Formula & Space group & Case & Functional & Remark & Result & experimental value \\
\hline
tetragonal Bi2CuKO2Se2 & No. 115 & - & MACE-MPA-0 (machine-learned potential) & - & frequency of the lowest Γ-point optical mode (negative values denote imaginary frequencies) -119.0 cm⁻¹ & - \\
RbMgCrI6 & P312 & - & PET-OMat-S (machine-learned potential) & - & frequency of the lowest Γ-point optical mode (negative values denote imaginary frequencies) 34.02 cm⁻¹ & - \\
tetragonal Cu2BaS2 & No. 139 & +0.75% [110] uniaxial strain & PET-MAD-S 1.6 (machine-learned potential) & - & frequency of the lowest Γ-point optical mode (negative values denote imaginary frequencies) 73.78 cm⁻¹ & - \\
tetragonal AlGa4As5 & No. 82 & (001) plane strained biaxially by +0.5% & MACE-MPA-0 (machine-learned potential) & - & frequency of the lowest Γ-point optical mode (negative values denote imaginary frequencies) 85.19 cm⁻¹ & - \\
Cu3Al2Sn & Amm2 & - & PET-OMAD-S (machine-learned potential) & - & frequency of the lowest Γ-point optical mode (negative values denote imaginary frequencies) 66.24 cm⁻¹ & - \\
tetragonal PbTa2 & No. 139 & - & GGA-PBEsol & - & frequency of the lowest Γ-point optical mode (negative values denote imaginary frequencies) 119.8 cm⁻¹ & - \\
2H-TaLiSe2 & - & - & r²SCAN & - & frequency of the lowest Γ-point optical mode (negative values denote imaginary frequencies) 39.21 cm⁻¹ & - \\
trigonal VZrHfS6 & No. 156 & - & MACE-MPA-0+D3(BJ) (machine-learned potential) & - & frequency of the lowest Γ-point optical mode (negative values denote imaginary frequencies) -96.19 cm⁻¹ & - \\
Na2CdSTe & P3m1 & - & PBEsol+D3 & - & frequency of the lowest Γ-point optical mode (negative values denote imaginary frequencies) 82.25 cm⁻¹ & - \\
Zn2GeVAs4 & I-42m & - & MACE-MPA-0 (machine-learned potential) & not the ground state & frequency of the lowest Γ-point optical mode (negative values denote imaginary frequencies) 56.68 cm⁻¹ & - \\
Hf2Zr2NbN5 & R-3m & - & PET-OMat-S (machine-learned potential) & - & frequency of the lowest Γ-point optical mode (negative values denote imaginary frequencies) 80.14 cm⁻¹ & - \\
hexagonal Ga3NiSc3Ge2 & No. 189 & - & MACE-MPA-0 (machine-learned potential) & - & frequency of the lowest Γ-point optical mode (negative values denote imaginary frequencies) 93.32 cm⁻¹ & - \\
tetragonal Li2CN2 & No. 139 & (001)-plane biaxial strain: +1%, cell clamped out of plane & LDA & - & frequency of the lowest Γ-point optical mode (negative values denote imaginary frequencies) 292.4 cm⁻¹; average electronic part of the relative permittivity 2.813; orientationally averaged refractive index in the long-wavelength limit 1.677; birefringence (n_e − n_o) 0.458 & - \\
monoclinic HgAu2SiSSe3 & No. 8 & - & MACE-MPA-0 (machine-learned potential) & - & frequency of the lowest Γ-point optical mode (negative values denote imaginary frequencies) 13.56 cm⁻¹ & - \\
Na2MnI6 & Fm-3m & - & SevenNet-l3i5 (machine-learned potential) & - & frequency of the lowest Γ-point optical mode (negative values denote imaginary frequencies) -76.91 cm⁻¹ & - \\
V9Cr4 & R-3m & - & GGA-PBEsol & - & frequency of the lowest Γ-point optical mode (negative values denote imaginary frequencies) 90.85 cm⁻¹ & - \\
tetragonal Mg2SiO4 & No. 122 & - & GGA-PBEsol & - & frequency of the lowest Γ-point optical mode (negative values denote imaginary frequencies) 121.9 cm⁻¹; average electronic part of the relative permittivity 2.816; orientationally averaged refractive index in the long-wavelength limit 1.678; birefringence (n_e − n_o) -0.015 & Mg2SiO4 (forsterite, Pnma): refractive index = 1.66 (at 589 nm), size of the birefringence = 0.035 (at 589 nm) \\
monoclinic URbO3Cl & No. 11 & +2% [100] uniaxial strain & GGA-PBEsol & - & frequency of the lowest Γ-point optical mode (negative values denote imaginary frequencies) 37.46 cm⁻¹; average electronic part of the relative permittivity 3.611; orientationally averaged refractive index in the long-wavelength limit 1.900 & - \\
trigonal Rh2SrBaO6 & No. 156 & - & SevenNet-l3i5 (machine-learned potential) & - & frequency of the lowest Γ-point optical mode (negative values denote imaginary frequencies) -76.24 cm⁻¹ & - \\
TiV15 & Pm-3m & - & PET-OMat-S (machine-learned potential) & - & frequency of the lowest Γ-point optical mode (negative values denote imaginary frequencies) 120.9 cm⁻¹ & - \\
rhombohedral SnAg5 & No. 155 & - & PET-OMat-S (machine-learned potential) & - & frequency of the lowest Γ-point optical mode (negative values denote imaginary frequencies) 61.45 cm⁻¹ & - \\
tetragonal Co6TaMg & No. 123 & - & HSE06 & doubtful: the run may have ended in a false, metastable or unconverged electronic or spin state & frequency of the lowest Γ-point optical mode (negative values denote imaginary frequencies) -464.2 cm⁻¹ & - \\
trigonal Hg2TlKSb2 & No. 164 & - & GGA-PBEsol & doubtful: it relaxed to a cell whose proportions differ from the given one's by over 8% & frequency of the lowest Γ-point optical mode (negative values denote imaginary frequencies) -25.93 cm⁻¹ & - \\
thiourea (CH4N2S) & No. 62 & - & r2SCAN+D3(BJ) & doubtful & frequency of the lowest Γ-point optical mode (negative values denote imaginary frequencies) -32.46 cm⁻¹ & - \\
monoclinic PtRuCa2O6 & No. 12 & - & PET-OMat-S (machine-learned potential) & - & frequency of the lowest Γ-point optical mode (negative values denote imaginary frequencies) 104.5 cm⁻¹ & - \\
triclinic CdAgCuGeSe2Te2 & No. 1 & - & PET-MAD-S 1.6 (machine-learned potential) & - & frequency of the lowest Γ-point optical mode (negative values denote imaginary frequencies) 37.58 cm⁻¹ & - \\
rhombohedral AlCr2LaO6 & No. 146 & - & HSEsol & not the ground state & frequency of the lowest Γ-point optical mode (negative values denote imaginary frequencies) 119.9 cm⁻¹ & - \\
C24H15BiF6O8S8 & P-1 & - & SevenNet-l3i5+D3(BJ) (machine-learned potential) & - & frequency of the lowest Γ-point optical mode (negative values denote imaginary frequencies) -887.5 cm⁻¹ & - \\
trigonal SnGa2Ir2 & No. 164 & - & PET-OMat-S (machine-learned potential) & - & frequency of the lowest Γ-point optical mode (negative values denote imaginary frequencies) 79.79 cm⁻¹ & - \\
cubic AlMnNb6 & No. 200 & - & GGA-PBEsol & - & frequency of the lowest Γ-point optical mode (negative values denote imaginary frequencies) 140.8 cm⁻¹ & - \\
rhombohedral PtAl2SrO6 & No. 148 & - & GGA-PBEsol & - & frequency of the lowest Γ-point optical mode (negative values denote imaginary frequencies) 93.70 cm⁻¹; lowest photon energy hν with α ≥ 10 μm⁻¹ 4.190 eV; reflectivity R(λ = 589 nm) 13.52 %; n(589 nm) 2.163; imaginary part of the refractive index at 589 nm 0.000; n(193 nm) 1.132 & - \\
triclinic C18H10F2N2O4 & No. 2 & at 2 gigapascals & rVV10 & - & frequency of the lowest Γ-point optical mode (negative values denote imaginary frequencies) 69.35 cm⁻¹ & - \\